Within DFT-PBEsol, a neutral Ir-site vacancy (V<sub>Ir</sub>) (site 2 of 3) in tetragonal Fe<sub>13</sub>Ir<sub>3</sub> [No. 123] (32-atom cell) is found to have a density of states within about 0.4 eV of the Fermi level of 0.933 states/eV per atom, a spin polarisation near the Fermi level of 7.93 %, a net spin moment of the cell of 68.08 μB and a largest spin moment on one atom of 2.655 μB. A neutral interstitial He atom (He<sub>i</sub>) in trigonal La<sub>3</sub>RhIn<sub>3</sub>Sn<sub>2</sub> [No. 157] (27-atom cell) was studied in DFT-r2SCAN, where its largest shift of a host atom equals 0.212 Å. The (100) surface of triclinic La<sub>6</sub>CN<sub>2</sub> [No. 2] (10.7 Å film) was studied in DFT-r2SCAN, where its density of states within about 0.2 eV of the Fermi level equals 0.884 states/eV per atom. Within PET-OMat-S (machine-learned potential), monoclinic ordered Hf<sub>0.75</sub>Zr<sub>0.25</sub>NiGe [No. 6] is found to have an energy of formation of -0.7 eV per atom. Within HISS+SOC, the (010) surface of monoclinic ordered Cd<sub>0.25</sub>Zn<sub>0.75</sub>Te [No. 8] (4.4 Å film) is found to have an ionization potential of 6.1 eV. P at the S position (P<sub>S</sub>) in monoclinic SrS<sub>2</sub> [No. 15] (1 in 16) was studied in DFT-r2SCAN, where its net spin moment of the cell equals 1 μB and its largest spin moment on one atom equals 0.296 μB. Within DFT-HSE06, a neutral O vacancy (site 3 of 4) in ScAgV2O7 [C2] (33-atom cell) (remark: doubtful) is found to have a calculated widest gap near the Fermi level of 1.552 eV. A neutral Zn-on-Ag antisite defect (Zn<sub>Ag</sub>) in tetragonal Mg<sub>2</sub>Sc<sub>2</sub>Au<sub>2</sub>AgZn [No. 115] (32-atom cell) was studied in DFT-r2SCAN, where its mean outward shift of the defect site's first shell of neighbours equals -0.019 Å and its largest shift of a host atom equals 0.028 Å. trigonal MgLaRu [No. 157] was studied in r²SCAN+rVV10, where its density of states within about 0.4 eV of the Fermi level equals 0.548 states/eV per atom. tetragonal Cs<sub>2</sub>SnCl<sub>2</sub>At<sub>2</sub> [No. 139] was studied in HSEsol, where its mean electron mass equals 0.29 electron masses. Within HISS, orthorhombic Pt<sub>3</sub>PdNi<sub>2</sub>Si<sub>6</sub> [No. 25] is found to have a density of states within about 0.4 eV of the Fermi level of 0.186 states/eV per atom. Within DFT (LDA), rhombohedral CsNdS<sub>2</sub> [No. 166] is found to have a density of states within about 0.2 eV of the Fermi level of 3.375 states/eV per atom, a mean Fermi velocity of 0.304 10⁵ m/s, a spin polarisation near the Fermi level of 100 % and a largest spin moment on one atom of 3.077 μB. Within SG4, tetragonal La<sub>2</sub>CuIn<sub>7</sub> [No. 99] is found to have a density of states within about 0.4 eV of the Fermi level of 0.426 states/eV per atom. Within r²SCAN+D3(BJ), an isolated sheet of monoclinic ordered WSe<sub>1.5</sub>Te<sub>0.5</sub> [No. 10] (2 layers) is found to have a hole mass (harmonic mean over directions) of 0.992 m_e. The (100) surface of orthorhombic ZnO [No. 62] (8.5 Å film) was studied in DFT (LDA) (remark: doubtful: it includes the strain energy of another functional's geometry), where its surface energy equals 0.8 J/m². Bi at the Te position (Bi<sub>Te</sub>) (next to 4 Hg) in monoclinic Hg<sub>4</sub>Zn<sub>2</sub>Se<sub>3</sub>Te<sub>3</sub> [No. 6] (1 in 6) was studied in DFT-PBEsol (remark: doubtful: the moment doesn't fit the electron count, so bands are partly filled on this k-mesh), where its net spin moment of the cell equals 0.629 μB and its largest spin moment on one atom equals 0.126 μB. Within DFT-PBEsol, a neutral S interstitial in Ba3OS2 [P-3m1] (24-atom cell, from the pure elements) is found to have a defect formation energy of 0.2 eV. Within TM, scrutinyite (PbO<sub>2</sub>) is found to have an energy of formation of -1.0 eV per atom. In the lab, PbO2 (Pbcn) shows a formation enthalpy of -63.2 kcal/mol, or -0.914 eV/atom (α, 298 K). The (10-10) surface of hexagonal Mn<sub>3</sub>Cu<sub>4</sub>Ge<sub>2</sub> [No. 189] (6.0 Å film) was studied in DFT-r2SCAN, where its net moment equals 1.3 μB per atom. Mg substituting for Li in LiCaSb [Pnma] (1 in 8) was studied in SevenNet-l3i5 (machine-learned potential), where its substitution energy equals 0.5 eV. Within r²SCAN+rVV10, monoclinic V<sub>11</sub>Fe [No. 12] is found to have a density of states within about 0.4 eV of the Fermi level of 1.298 states/eV per atom. Within HISS, the (100) surface of tetragonal LaIr<sub>2</sub>GaGe [No. 129] (8.4 Å film) (remark: doubtful: it includes the strain energy of another functional's geometry) is found to have a surface energy of 1.5 J/m². trigonal BaPtTeO<sub>6</sub> [No. 149] was studied in r²SCAN+rVV10 (remark: doubtful), where its hole mass (harmonic mean over directions) equals 3.756 m_e. Within DFT-r2SCAN, a neutral Rb interstitial in Rb2KCu3As2 [R-3m] (32-atom cell) is found to have a largest shift of a host atom of 1.516 Å.